[GGA-PBEsol] monoclinic ordered Mg0.4Zn0.6Te (Cm): calculated largest eigenvalue gap in the neighborhood of the Fermi level = 1.362 eV, calculated HOMO-LUMO gap = 1.362 eV
[MACE-MPA-0 (machine-learned potential)] hexagonal TiSiC2 (P6_3mc): formation enthalpy = -0.07 eV/atom
[MS2] GeSe (germanium selenide), isolated sheet: E_vac − E_CBM = 3.40 eV
[GGA-PBEsol] Nb2CN (Pmmn), (010) surface, 8.8 Å film: γ_surf = 1.57 J/m²
[GGA-PBEsol] (1 0 1) C16 Zr2Ni surface, 6.0 Å thin film: γ_surf = 1.97 J/m²
[LAK] cubic Na-Ag compound NaAg2 (Fd-3m), neutral interstitial N, supercell of 24 atoms, under sodium-rich conditions (remark: doubtful: it includes the strain energy of another functional's geometry): energy of formation = 2.89 eV
[optB86b-vdW] cubic Laves phase NaAu2, Hf dopant on a Na site, 1 in every 8 substituted: electronic density of states near the Fermi level (within about 0.4 eV) = 0.375 states/eV per atom
[GGA-PBE] Ga4AlAs5 (I-4), neutral Al-on-As antisite (next to 1 Al and 3 Ga), 30-atom cell: mean radial shift ⟨Δr⟩ of the defect's first neighbours (negative if inward) = 0.034 Å, maximum displacement of a host atom from its unrelaxed position = 0.104 Å
[HSE06+D3(BJ)] (11-20) rhombohedral AgBiAsI surface (R3m), 6.2 Å thin film (remark: doubtful: the cells may differ in a second way, such as a distortion that only some of them made, so their differences needn't come from the stated change): calculated band gap Eg = 0.00 eV
[PBE+D3(BJ)] WMoS2Se2 (Cm), sheet, 1 layer: E_vac − E_VBM = 5.41 eV
[r²SCAN] rock-salt lead selenide (Fm-3m): unit cell dimension a = 6.179 Å, theoretical density = 8.058 g/cc, average nearest-neighbor distance = 3.089 Å, minimum nearest-neighbour distance = 3.089 Å; vs expt.: a = 6.147 Å (300 K), density = 8.08 g/cm³ (clausthalite, given as specific gravity, natural mineral)
[GGA-PBE] Na3Li3Cl4I2 (P2/m), (110) surface, 10.4 Å film (remark: doubtful: it includes the strain energy of another functional's geometry): γ_surf = 0.32 J/m²
[GGA-PBEsol] monoclinic titanium iridium silicide (TiIrSi2) (P2_1/m), (0 1 0) slab, 6.0 Å thin film: γ_surf = 1.64 J/m²
[GGA-PBEsol] (1 1 0) tetragonal Ti-Ta-Ru compound TiTaRu2 surface (P4/mmm), 4.4 Å thin film: electron work function = 4.39 eV
[GGA-PBE] orthorhombic tungsten chromium silicide (WCrSi4) (Cmmm) (remark: doubtful): electronic density of states near the Fermi level (within about 0.2 eV) = 0.115 states/eV per atom
[GGA-PBEsol] TiV3O8 (C2/m), Bi substituting for V (site 2 of 2), 1 in 9: electronic density of states near the Fermi level (within about 0.4 eV) = 0.402 states/eV per atom, electron spin polarization in an energy window around EF = 80.17 %, net spin magnetisation per cell = 7 μ_B, max. atomic spin moment ms = 0.796 μ_B
[GGA-PBE] CoNiSi4 (Pmmn), Fe substituting for Co, 1 in 4: unit cell dimension a = 3.809 Å, b lattice parameter = 5.392 Å, lattice parameter c = 7.600 Å, average of the 8 shortest interatomic distances from the doping site = 2.312 Å, relative change in mean atomic volume = 0.115 %
[SevenNet-0 (machine-learned potential)] (0 1 0) orthorhombic lanthanum tantalate surface, 15.0 Å thin film: γ_surf = 0.74 J/m²
[WC] zinc-blende gallium phosphide (F-43m), Si dopant on a P site, 1 in every 16 substituted (remark: doubtful: it includes the strain energy of another functional's geometry): substitution energy E_sub = 1.66 eV
[GGA-PBEsol] Y2C2IBr, neutral vacant Y site (site 1 of 2) in a sheet, 24-atom supercell, elemental reference states (remark: doubtful: it includes the strain energy of another functional's geometry): energy of formation = 4.79 eV
[r²SCAN] orthorhombic calcium chloride (Pnnm): unit cell dimension a = 6.237 Å, b lattice parameter = 6.494 Å, lattice parameter c = 4.158 Å, theoretical density = 2.189 g/cc, average nearest-neighbor distance = 2.745 Å, minimum nearest-neighbour distance = 2.745 Å; vs expt.: a = 6.24, c = 4.2 Å (on the paper's own axes), density = 2.22 g/cm³ (orthorhombic)
[GGA-PBE] (1 1 1) antifluorite diberyllium boride surface (Fm-3m), 10.6 Å thin film: γ_surf = 1.82 J/m²
[EAM (force field)] (11-20) rhombohedral Cu-Al compound CuAl surface (R-3m), 4.1 Å thin film: γ_surf = 1.47 J/m²
[LDA] (1 1 0) orthorhombic Ti-Mo-Co compound Ti3MoCo2 surface (Fmm2), 4.3 Å thin film: electronic density of states near the Fermi level (within about 0.2 eV) = 1.196 states/eV per atom
[GGA-PBEsol] SnSi2Ge3 (I-4m2), neutral Sn-on-Si antisite, under +1% of biaxial strain in the (001) plane, 54-atom cell: mean radial shift ⟨Δr⟩ of the defect's first neighbours (negative if inward) = 0.163 Å, maximum displacement of a host atom from its unrelaxed position = 0.183 Å
[rVV10] monoclinic ZrPtSb2Br2 (Pm): unit cell dimension a = 6.140 Å, b lattice parameter = 3.700 Å, lattice parameter c = 7.224 Å, theoretical density = 7.010 g/cc, average nearest-neighbor distance = 2.700 Å, lattice parameter β (conventional cell) = 95.50 degrees
[optB86b-vdW] α-tin monoxide (remark: doubtful: it includes the strain energy of another functional's geometry): formation enthalpy = -1.47 eV/atom; vs expt.: formation enthalpy = -285.8 kJ/mol (romarchite)
[GGA-PBEsol] monoclinic ordered Si0.5Ge2.5N4 (Cc): bulk modulus B0 = 181 GPa
[MS2] (0 0 1) B1 zinc oxide surface, 4.3 Å thin film: calculated band gap Eg = 0.90 eV; vs expt.: bulk ZnO (hexagonal): band gap = 3.3 eV (298 K, direct, approximate)
[HSEsol] (11-20) hexagonal MgZnNF surface (P-6m2), 3.5 Å thin film: calculated band gap Eg = 3.49 eV
[GGA-PBE] hexagonal barium beryllium oxide (BaBe3O4) (P-62c): unit cell dimension a = 4.683 Å, lattice parameter c = 9.274 Å
[GGA-PBEsol] tetragonal RhO2 (rhodium dioxide) (P4_2/mnm), (0 0 1) slab, 4.7 Å thin film (remark: doubtful: it includes the strain energy of another functional's geometry): γ_surf = 2.42 J/m²